Computed values

- Au2 Mg1 Zn1 [No. 123]: r²SCAN (remark: doubtful) average Fermi velocity 13.24 10⁵ m/s
- B2 C1 Cu1 Ni1 Y1 [No. 119]: HSE D(E) averaged from about 0.2 eV below to about 0.2 eV above E$_{F}$ 0.350 states/eV per atom
- gamma′-tetranickel nitride, -0.8% biaxial strain in the (001) plane: DFT-LDA D(E) averaged from about 0.2 eV below to about 0.2 eV above E$_{F}$ 1.608 states/eV per atom, degree of spin polarisation around E$_{F}$ -30.47 %, largest single-site spin moment (m$_{max}$) 0.563 μ_B, elastic strain energy 2.004 meV per atom, avg. in-plane stress (+ = tension) -4.126 GPa
- Cs1 H4 K1 Rb2 [No. 123]: MS1 formation energy -0.25 eV per atom
- GaAlS2Se [Cm], -0.5% biaxial strain in the (100) plane: r2SCAN+D3(BJ)-ATM computed electronic band gap 2.43 eV
- Pt2Ge [I4/mmm]: DFT-LDA D(E) averaged from about 0.2 eV below to about 0.2 eV above E$_{F}$ 0.271 states/eV per atom, average Fermi velocity 10.21 10⁵ m/s
- C4 Nb1 Ta2 Ti1 [No. 123]: SevenNet-l3i5 (machine-learned potential) G$_{VRH}$ 171.3 GPa, polycrystalline Young's modulus (Hill) 431.4 GPa, C$_{11}$ 516.7 GPa, C$_{12}$ 245.3 GPa, C$_{13}$ 130.7 GPa, C$_{33}$ 643.8 GPa
- Pd2 Ta1 [No. 71]: r²SCAN lowest zone-centre optic mode frequency (negative when imaginary) 119.6 cm⁻¹, electron-phonon coupling parameter 0.528, electronic mean free path ℓ at 300 K 8.017 nm
- As1 Ga1 In2 P2 [No. 8]: r²SCAN atomic volume 24.6 Å3/atom
- Cd2 Mg1 S1 Te2 [No. 156]: GGA-PBEsol atomic volume 30.3 Å3/atom
- P4 Re1 Ta1 W2 [No. 5]: HSE12s D(E) averaged from about 0.2 eV below to about 0.2 eV above E$_{F}$ 0.332 states/eV per atom
- As6 Cd2 Ge3 Zn1 [No. 5]: HSE computed electronic band gap 0.00 eV
- Cu1 Ga1 S4 Zn2 [No. 121]: MN15 computed smallest direct gap 4.332 eV
- Se1 Si2 Te1 Zr2 [No. 99], +1% biaxial strain in the (110) plane: GGA-PBEsol atomic volume 19.9 Å3/atom
- Co1 Ge4 Hf2 Ti1 V4 [No. 38]: DFT-LDA D(E) averaged from about 0.4 eV below to about 0.4 eV above E$_{F}$ 0.777 states/eV per atom
- B4 Ti1 Y1 [No. 47], 1 + 1 superlattice: GGA-PBEsol room-temperature resistivity 13.7 uOhm cm